{"compound": "Al2O3-covered Si(001)", "system": "O atom (bonded to 2 Si at 1.72 to 1.75 Å and 1 Al at 1.99 Å; 5.5 Å from the defect's centre; 0.1 Å into the amorphous Al2O3 from the interface) at interstitial H (charge +1; 1.5 Å into the amorphous Al2O3 from the interface) in a stack", "method": "r²SCAN ΔSCF on HSE06 geometries", "remark": "atoms' shifts narrowly missed their lab check; one small model of the interface", "E_B(O 1s, with defect) − E_B(O 1s, same atom without defect) [eV]": 0.32}
{"compound": "a-GaZnO (Ga:Zn = 2:1)", "system": "O atom (neighbours Ga at 1.80 Å (which has 4 O), Ga at 1.91 Å (5 O), Ga at 1.96 Å (4 O); 2.47 Å from the defect) at an O vacancy holding two H (charge 0; as two H on metals; the missing O was bonded to 2 Ga and 1 Zn; nearest metals Ga at 1.7 Å, Zn at 1.8 Å, Ga at 2.1 Å, Ga at 3.0 Å and Ga at 3.3 Å)", "method": "r²SCAN ΔSCF", "remark": "not checked against measurements; a learned potential made the glass", "ΔBE(O 1s) relative to the O mean in the defect-free film [eV]": -0.17}
{"compound": "amorphous oxide with a metal composition of In:Ga:Zn = 3:2:1", "system": "O atom (of those within 4 Å) whose 1s level changes most at an O vacancy (charge +2)", "method": "LAK ΔSCF on r²SCAN geometries", "remark": "not checked against measurements; a learned potential made the glass; without the cell's charged background, about 0.2 eV higher per unit of positive charge; some sites aren't minima in HSE06; some sites include a lasting rearrangement of the glass", "ΔBE(O 1s) vs. the defect-free film's O mean, avg. of the 4 sites bonded to 3 In + 1 Ga [eV]": 0.38, "average O 1s binding energy shift of the 3 O atoms coordinated by 4 In, with respect to the O average in the defect-free film [eV]": 0.10, "ΔBE(O 1s) vs. the defect-free film's O mean, avg. of the 3 sites bonded to 1 In + 2 Ga [eV]": 0.78, "avg. ΔBE(O 1s) (5 sites bonded to 1 In + 1 Ga + 1 Zn, vs. mean O BE of the defect-free film) [eV]": 0.30, "avg. ΔBE(O 1s) (3 sites bonded to 1 In + 1 Ga + 2 Zn, vs. mean O BE of the defect-free film) [eV]": 0.60}
{"compound": "OH-terminated α-cristobalite SiO2(101) bearing 4.9 single Si–OH groups per square nanometer", "system": "O atom (in C3H9O4Si; bonded to 2 O) of the adsorbed product of the step O-SiMe2(OMe)* + O3 → O-SiMe(OMe)(OOOMe)* (earlier: SiMe2(OMe)2 binds at O-H and loses OMe as MeOH), areal coverage of 0.61 per square nanometer", "method": "r²SCAN ΔSCF on r²SCAN+rVV10 geometries", "remark": "not checked against measurements; the product may have lower forms; less sure, as electrons probably drifted into a level that the hole pulls down", "ΔBE(O 1s) relative to the O atom bonded to 2 O atoms in O3(g) [eV]": -6.41, "ΔBE_fs(O 1s) relative to O bonded to 2 O in gas-phase O3 [eV]": -2.20}
{"compound": "a-InZnO (In:Zn = 1:2)", "system": "O atom (neighbours Zn at 1.97 Å (which has 4 O), Zn at 2.07 Å (5 O), In at 2.08 Å (5 O), In at 2.29 Å (5 O); 2.93 Å from the defect) at an O vacancy (charge 0; the missing O was bonded to 1 In and 3 Zn; nearest metals Zn at 1.7 Å, Zn at 1.8 Å, In at 2.2 Å, Zn at 2.7 Å and In at 3.0 Å)", "method": "HSE06 ΔSCF on r²SCAN geometries", "remark": "not checked against measurements; a learned potential made the glass; it may ionize in a larger cell; includes a lasting rearrangement of the glass", "ΔBE(O 1s) relative to the O mean in the defect-free film [eV]": -0.13}
{"compound": "HfO2-covered Si(001)", "system": "O atom (bonded to 2 Si at 1.72 to 1.77 Å and 1 Hf at 2.49 Å; 2.3 Å from the defect's centre; 0.6 Å into the amorphous HfO2 from the interface) at an O vacancy (charge 0; 1.0 Å into the amorphous HfO2 from the interface) in a stack", "method": "HSE06 ΔSCF", "remark": "atoms' shifts narrowly missed their lab check; one small model of the interface", "O 1s core-level shift with respect to the mean binding energy in the interior of a-HfO2 without the defect [eV]": 1.25}
{"compound": "amorphous Al2O3 on an amorphous SiO2 substrate", "system": "O atom (bonded to 3 Al at 1.78 to 1.83 Å; 2.5 Å from the defect's centre; 0.6 Å into the amorphous Al2O3 from the interface) at interstitial H (charge -1; 1.4 Å into the amorphous SiO2 from the interface) in a stack", "method": "PBEsol ΔSCF on HSE06 geometries", "remark": "atoms' shifts narrowly missed their lab check; one small model of the interface", "O 1s core-level shift with respect to the mean binding energy in the interior of a-Al2O3 without the defect [eV]": -0.12, "initial-state O 1s CLS vs. the mean line of the defect-free a-Al2O3 interior [eV]": -0.20, "O 1s CLS, screening part (ref. mean line inside defect-free a-Al2O3) [eV]": 0.08}
{"compound": "amorphous Al2O3 on amorphous In3GaZn2O8", "system": "O atom (bonded to 2 Zn at 1.97 to 2.29 Å and 2 In at 2.14 to 2.21 Å; 2.6 Å from the defect's centre; 3.2 Å into the amorphous In3GaZn2O8 from the interface) at an O vacancy (charge 0; 5.2 Å into the amorphous In3GaZn2O8 from the interface) in a stack", "method": "HSE06 ΔSCF", "remark": "atoms' shifts narrowly missed their lab check; one small model of the interface", "O 1s core-level shift with respect to the mean binding energy in the interior of a-In3GaZn2O8 without the defect [eV]": -0.27}
{"compound": "a-InGaO (In:Ga = 1:1)", "system": "O atom (neighbours Ga at 1.84 Å (which has 4 O), Ga at 1.84 Å (4 O), In at 2.16 Å (6 O); 3.86 Å from the defect) at an O vacancy (charge 0; the missing O was bonded to 1 In and 2 Ga; nearest metals Ga at 1.4 Å, In at 1.9 Å, Ga at 2.2 Å, In at 3.6 Å and Ga at 3.7 Å)", "method": "r²SCAN ΔSCF", "remark": "not checked against measurements; a learned potential made the glass", "ΔBE(O 1s) relative to the O mean in the defect-free film [eV]": 0.44}
{"compound": "clean h-La2O3(0001) surface", "system": "surface O atom (bonded to 3 La, and to N of the adsorbate; 0.6 Å above the adsorbate-free surface's top heavy atom) beside reacted NF3 (split into NO (with O from the slab, on La and O) and 3 × F (on La)), areal coverage of 0.83 per square nanometer", "method": "PBEsol ΔSCF on r²SCAN+rVV10 geometries", "remark": "its lab check passed, but had no case like this; the substrate's O line converged slowly; other products may be lower; a little less sure, as it converged slowly", "binding energy offset of the oxygen 1s photoemission peak from the substrate's own peak [eV]": 3.47}
{"compound": "F-terminated m-HfO2(-111) (18.3 F nm⁻²)", "system": "O atom (bonded to O) of intact adsorbed O3, areal coverage of 0.76 per square nanometer", "method": "PBEsol ΔSCF on r²SCAN+rVV10 geometries", "remark": "not checked against measurements; the surface is metastable, as it has a lower form; less sure, as electrons probably drifted into a level that the hole pulls down", "O 1s binding energy minus that of O bonded to O in gaseous O3 [eV]": -1.53}
{"compound": "m-ZrO2", "system": "Nb dopant on a Zr site next to a Hf dopant on a Zr site, charge +1, atom: O with 1 Hf at 2.15 Å, 2 Zr at 2.18 to 2.27 Å and 1 Nb at 2.28 Å, 2.2 Å from the defect", "method": "r²SCAN ΔSCF", "remark": "such values missed their lab check", "O 1s binding energy shift with respect to the corresponding site in the pristine bulk [eV]": 0.13, "O 1s core-level shift with respect to the site-averaged pristine bulk value [eV]": 0.36, "initial-state contribution to the O 1s core-level shift relative to the same site in the perfect crystal [eV]": 0.18, "final-state contribution to the O 1s core-level shift relative to the same site in the perfect crystal [eV]": -0.05}
{"compound": "bare Pd(111)", "system": "O atom (in OH; bonded to H, and to 2 Pd of the surface; donating an H bond to O) of reacted H2O2 (split into 2 × OH (on Pd)), coverage 0.95 per nm²", "method": "r²SCAN ΔSCF on r²SCAN+rVV10 geometries", "remark": "not checked against measurements; other products may be lower", "O 1s core-level shift relative to O bonded to H and O in gas-phase H2O2 (adsorbate-free surface's work function added) [eV]": -6.06, "initial-state part of the O 1s shift (relative to O bonded to H and O in gaseous H2O2, after adding the adsorbate-free surface's work function) [eV]": -0.68, "final-state (screening) part of the O 1s shift (relative to O bonded to H and O in gaseous H2O2, after adding the adsorbate-free surface's work function) [eV]": -5.38}
{"compound": "HfSiO4-covered Si(001)", "system": "O atom (bonded to 1 Si at 1.62 Å and 1 Hf at 1.94 Å with an angle of 178°; 2.1 Å from the defect's centre; 0.5 Å into the amorphous HfSiO4 from the interface) at an O vacancy (charge 0; 0.4 Å into the amorphous HfSiO4 from the interface) in a stack", "method": "r²SCAN ΔSCF on HSE06 geometries", "remark": "atoms' shifts narrowly missed their lab check; one small model of the interface", "O 1s core-level shift with respect to the mean binding energy in the interior of a-HfSiO4 without the defect [eV]": -0.61}
{"compound": "amorphous oxide with a metal composition of In:Ga:Zn = 2:1:3", "system": "O atom (of those within 4 Å) whose 1s level changes most at an O vacancy (charge +2)", "method": "LAK ΔSCF on r²SCAN geometries", "remark": "not checked against measurements; a learned potential made the glass; without the cell's charged background, about 0.2 eV higher per unit of positive charge; some sites include a lasting rearrangement of the glass", "mean shift in O 1s core-electron binding energy (ΔCEBE) across 30 sites, measured from the oxygen average in the defect-free film [eV]": 0.35, "shift in O 1s core-electron binding energy (ΔCEBE) from the O average of the film without defects, minimum of 30 sites [eV]": -0.61, "O 1s chemical shift with respect to the average O 1s binding energy in the defect-free film, highest of 30 sites [eV]": 1.22, "ΔBE(O 1s) vs. the defect-free film's O mean, avg. of the 3 sites bonded to 3 In + 1 Zn [eV]": 0.27, "avg. ΔBE(O 1s) (5 sites bonded to 1 In + 1 Ga + 2 Zn, vs. mean O BE of the defect-free film) [eV]": 0.59, "ΔBE(O 1s) vs. the defect-free film's O mean, avg. of the 7 sites bonded to 1 In + 3 Zn [eV]": 0.17}
{"compound": "amorphous Ga-Zn oxide (Ga:Zn = 5:1)", "system": "O atom (neighbours Ga at 1.82 Å (which has 4 O), Ga at 1.83 Å (4 O), Zn at 2.02 Å (5 O)), defect-free, quenched sample 3", "method": "r²SCAN ΔSCF", "remark": "not checked against measurements; a learned potential made the glass", "ΔBE(O 1s) relative to the O mean in the defect-free film [eV]": 0.36}
{"compound": "amorphous oxide with a metal composition of In:Ga:Zn = 1:1:2", "system": "O atom (of a hydroxyl; neighbours Zn at 2.10 Å (which has 4 O), Zn at 2.13 Å (4 O), In at 2.19 Å (5 O); H at 0.989 Å; 0.99 Å from the defect) at interstitial H (charge -1; as a hydroxyl; nearest metals Zn at 2.5 Å, Zn at 2.6 Å, Ga at 2.7 Å, In at 2.9 Å and Zn at 3.0 Å)", "method": "r²SCAN ΔSCF", "remark": "a learned potential made the glass; metals trap two of the electrons, and in HSE06 such forms are almost never as stable as charge +1; includes a lasting rearrangement of the glass; without the cell's charged background, about 0.2 eV higher per unit of positive charge", "ΔBE(O 1s) relative to the O mean in the defect-free film [eV]": 1.00}
{"compound": "a-Al2O3 on (-201)-oriented β-Ga2O3", "system": "O atom (bonded to 3 Al at 1.80 to 1.88 Å; 2.7 Å from the defect's centre; 1.4 Å into the amorphous Al2O3 from the interface) at an O vacancy with added 2 F (charge 0; 0.9 Å into the amorphous Al2O3 from the interface) in a stack", "method": "r²SCAN ΔSCF on HSE06 geometries", "remark": "atoms' shifts narrowly missed their lab check; one small model of the interface; the glass has partly ordered; includes this model's interface dipole", "O 1s XPS binding-energy shift relative to the mean peak position in defect-free β-Ga2O3 [eV]": -0.23}
{"compound": "amorphous In-Zn oxide (In:Zn = 1:5)", "system": "O atom (of a hydroxyl; neighbours Zn at 1.97 Å (which has 4 O), Zn at 2.01 Å (4 O), Zn at 2.06 Å (4 O); H at 1.006 Å; 1.01 Å from the defect) at interstitial H (charge +1; as a hydroxyl; nearest metals Zn at 2.2 Å, Zn at 2.3 Å, Zn at 2.4 Å, Zn at 2.5 Å and Zn at 2.6 Å)", "method": "r²SCAN ΔSCF", "remark": "a learned potential made the glass; without the cell's charged background, about 0.2 eV higher per unit of positive charge", "ΔBE(O 1s) relative to the O mean in the defect-free film [eV]": 1.68}
{"compound": "amorphous In-Ga-Zn oxide (In:Ga:Zn = 2:3:1)", "system": "O atom (neighbours In at 2.08 Å (which has 6 O), In at 2.09 Å (6 O), In at 2.14 Å (6 O)), defect-free, quenched sample 7", "method": "r²SCAN ΔSCF", "remark": "not checked against measurements; a learned potential made the glass", "ΔBE(O 1s) relative to the O mean in the defect-free film [eV]": -0.60}
{"compound": "a-InGaO (In:Ga = 1:2)", "system": "O atom (neighbours Ga at 2.02 Å (which has 5 O), Ga at 2.04 Å (5 O), In at 2.17 Å (5 O), In at 2.24 Å (5 O); 2.66 Å from the defect) at an O vacancy holding one H (charge -1; as H on metal; the missing O was bonded to 3 In and 1 Ga; nearest metals Ga at 1.8 Å, In at 2.2 Å, In at 2.4 Å, In at 2.7 Å and Ga at 2.8 Å)", "method": "HSE06 ΔSCF on r²SCAN geometries", "remark": "not checked against measurements; a learned potential made the glass; metals trap two of the electrons, and in HSE06 such forms are almost never as stable as charge +1; includes a lasting rearrangement of the glass; without the cell's charged background, about 0.2 eV higher per unit of positive charge", "ΔBE(O 1s) relative to the O mean in the defect-free film [eV]": 0.44}
{"compound": "amorphous Al2O3 on an amorphous InGa3Zn2O8 substrate", "system": "O atom (bonded to 2 Al at 1.73 to 1.75 Å with an angle of 98°; 1.6 Å from the defect's centre; 2.7 Å into the amorphous Al2O3 from the interface) at an O vacancy (charge +2; 1.2 Å into the amorphous Al2O3 from the interface) in a stack", "method": "HSE06 ΔSCF", "remark": "atoms' shifts narrowly missed their lab check; one small model of the interface; includes a wider rearrangement of the stack; atoms move off their sites", "E_B(O 1s, with defect) − E_B(O 1s, same atom without defect) [eV]": 0.73}
{"compound": "non-crystalline In2O3", "system": "O atom (neighbours In at 2.08 Å (which has 5 O), In at 2.16 Å (6 O), In at 2.20 Å (4 O), In at 2.24 Å (5 O); 2.52 Å from the defect) at interstitial H (charge -1; as H on metal; nearest metals In at 1.9 Å, In at 2.0 Å, In at 2.9 Å, In at 3.3 Å and In at 3.4 Å)", "method": "LAK ΔSCF on r²SCAN geometries", "remark": "not checked against measurements; a learned potential made the glass; the structure isn't a minimum in HSE06; usually not the lowest form at this charge; without the cell's charged background, about 0.2 eV higher per unit of positive charge", "ΔBE(O 1s) relative to the O mean in the defect-free film [eV]": 0.14}
{"compound": "Pt(111), with a quarter layer of O in fcc hollows (2×2)", "system": "O atom (in C2H3O; bonded to C, and to Pt of the surface) of reacted acetic acid (split into C2H3O (on O and Pt) and OH (on Pt)), coverage 0.94 per nm²", "method": "r²SCAN ΔSCF on r²SCAN+rVV10 geometries", "remark": "not checked against measurements; other products may be lower", "O 1s BE shift (after adding the work function of the surface without adsorbates, reference: O attached to C in AcOH vapor) [eV]": -1.49, "O 1s BE shift, initial-state part (adsorbate-free surface WF added, reference: O bonded to C in gas-phase AcOH) [eV]": 2.05, "O 1s BE shift due to final-state effects, referenced to O bound to C in AcOH vapor (WF of the adsorbate-free surface added to the BE) [eV]": -3.54}
{"compound": "amorphous In-Ga-Zn oxide (In:Ga:Zn = 4:1:1)", "system": "O atom (neighbours Zn at 2.02 Å (which has 4 O), In at 2.16 Å (5 O), In at 2.16 Å (6 O), In at 2.39 Å (7 O)), defect-free, quenched sample 6", "method": "r²SCAN ΔSCF", "remark": "not checked against measurements; a learned potential made the glass", "ΔBE(O 1s) relative to the O mean in the defect-free film [eV]": -0.26}
{"compound": "Si0.5Ge0.5(100)(2×1) surface with one chlorine atom bonded to each end of every dimer", "system": "O atom (bonded to Ru; one of 2 alike) of intact adsorbed RuO4, areal coverage of 0.82 per square nanometer", "method": "HSE06 ΔSCF on r²SCAN+rVV10 geometries", "remark": "not checked against measurements; one random arrangement of the alloy; at best metastable, as a reacted form is lower; a bond of the surface opens; less sure, as electrons probably drifted into a level that the hole pulls down", "O 1s core-electron binding energy shift (ΔCEBE) relative to O bound to Ru in an isolated RuO4 molecule [eV]": -3.23}
{"compound": "amorphous HfO2 on an amorphous In2O3 substrate", "system": "O atom (bonded to 1 H at 1.00 Å, 1 Hf at 2.22 Å and 2 In at 2.31 to 2.35 Å; bonded to the added H; 0.7 Å into the amorphous In2O3 from the interface) at interstitial H (charge +1; 1.0 Å into the amorphous In2O3 from the interface) in a stack", "method": "HSE06 ΔSCF", "remark": "atoms' shifts narrowly missed their lab check; one small model of the interface", "E_B(O 1s, with defect) − E_B(O 1s, same atom without defect) [eV]": 1.80}
{"compound": "a-InZnO (In:Zn = 1:1)", "system": "O atom (of a hydroxyl; neighbours Zn at 2.01 Å (which has 4 O), Zn at 2.07 Å (5 O), In at 2.48 Å (5 O); H at 0.978 Å; 0.98 Å from the defect) at interstitial H (charge -1; as a hydroxyl; nearest metals Zn at 2.4 Å, Zn at 2.5 Å, Zn at 2.8 Å, Zn at 2.8 Å and Zn at 2.8 Å)", "method": "HSE06 ΔSCF on r²SCAN geometries", "remark": "a learned potential made the glass; it may ionize in a larger cell; metals trap two of the electrons, and in HSE06 such forms are almost never as stable as charge +1; without the cell's charged background, about 0.2 eV higher per unit of positive charge", "ΔBE(O 1s) relative to the O mean in the defect-free film [eV]": 1.01}
{"compound": "adsorbate-free Rh (111) facet", "system": "O atom (bonded to C and Ti) of intact adsorbed Ti(OMe)4, areal coverage of 1.01 per square nanometer", "method": "PBEsol ΔSCF on r²SCAN+rVV10 geometries", "remark": "not checked against measurements", "core-level O 1s binding-energy shift (relative to O bonded to C and Ti in gaseous Ti(OMe)4, after adding the adsorbate-free surface's work function) [eV]": -0.88}
{"compound": "(0001) GaN capped with Al2O3", "system": "O atom (bonded to 3 Al at 1.81 to 1.95 Å; 2.6 Å from the defect's centre; 3.1 Å into the amorphous Al2O3 from the interface at the Ga face (0001) of GaN) at an O vacancy (charge 0; 1.1 Å into the amorphous Al2O3 from the interface at the Ga face (0001) of GaN) in a stack", "method": "PBEsol ΔSCF on HSE06 geometries", "remark": "atoms' shifts narrowly missed their lab check; one small model of the interface; the glass has partly ordered", "E_B(O 1s, with defect) − E_B(O 1s, same atom without defect) [eV]": 0.09, "O 1s ΔBE, initial-state part (with defect minus without, same atom) [eV]": 0.26, "final-state contribution to the O 1s core-level shift relative to the same atom without the defect [eV]": -0.17}
{"compound": "amorphous HfO2 on amorphous SiO2", "system": "O atom (bonded to 4 Hf at 2.06 to 2.44 Å; 4.1 Å from the defect's centre; 2.8 Å into the amorphous HfO2 from the interface) at interstitial O (charge -2; 0.3 Å into the amorphous SiO2 from the interface) in a stack", "method": "PBEsol ΔSCF on HSE06 geometries", "remark": "atoms' shifts narrowly missed their lab check; one small model of the interface; includes a wider rearrangement of the stack; atoms move off their sites", "E_B(O 1s, with defect) − E_B(O 1s, same atom without defect) [eV]": 0.06, "O 1s ΔBE, initial-state part (with defect minus without, same atom) [eV]": -0.03, "final-state contribution to the O 1s core-level shift relative to the same atom without the defect [eV]": 0.09}
{"compound": "amorphous oxide with a metal composition of In:Ga:Zn = 1:2:1", "system": "O atom (neighbours Ga at 1.80 Å (which has 4 O), Ga at 1.83 Å (4 O), Zn at 1.94 Å (4 O)), defect-free quenched configuration #5", "method": "LAK ΔSCF on r²SCAN geometries", "remark": "not checked against measurements; a learned potential made the glass", "ΔBE(O 1s) relative to the O mean in the defect-free film [eV]": 0.22}